Calculated properties

PET-OMAD-S (machine-learned potential) gives Ti2TaAu (space group Ama2) a formation energy per atom of -0.32 eV per atom.
HSE06 predicts that Zn2InNO2 (space group Cmc21) has a lowest optical-branch frequency at the BZ center (negative for an imaginary mode) of 94.23 cm^-1.
PBEsol gives InB3AsBi3 (space group No. 38) a Hill shear modulus of 35.89 GPa, a polycrystalline Young's modulus (Hill) of 91.46 GPa, a ν_VRH of 0.274, a longitudinal wave velocity of the polycrystalline aggregate of 3.830 km/s, a transverse elastic wave velocity in the polycrystal of 2.136 km/s and an elastic Debye temperature θ_D of 251.2 K.
PBEsol predicts that Y3AgZn3Si2 (space group No. 189) has a formation energy per atom of -0.63 eV per atom.